Calculated properties

Sb3As5Se12 [No. 6]
functional: r²SCAN+D3(BJ)
energy of mixing ΔE_mix (reference states: Sb2Se3 and As2Se3, both in space group Pnma): 13.35 meV/atom